HSE06 run on vacant N site close to the coherent, pseudomorphic Al0.5Ga0.5N/GaN(0001) interface, interface 2: N-polar GaN(000-1) against Al0.5Ga0.5N, site 6.1 Å into GaN with 4 Ga neighbours (remark: one site in one model; a metastable level; this method missed its lab check) finished: E(+2/+1) − E_V, with E_V of Al0.5Ga0.5N = 0.65 eV, thermodynamic transition level (+2/+1), energy below the conduction band edge of Al0.5Ga0.5N = 3.50 eV